First-principles data

Stillinger-Weber (force field) run on Hg2ZnSeTe2 in I-4m2 finished: average volume per atom = 30.0 Å³ per atom